- TlKI2 (R-3m): HSE06 calculated smallest direct gap 3.825 eV, hole mass (harmonic mean over directions) 1.089 m_e
- Au3La3Sb4 (I-43d): PET-OMat-S (machine-learned potential) formation energy -0.97 eV/atom